First-principles data

With DFT (LDA), we obtain for Ti4Co7Ge6 (Im-3m, no. 229) (external pressure of 8 GPa) a calculated E_gap of 0.00 eV.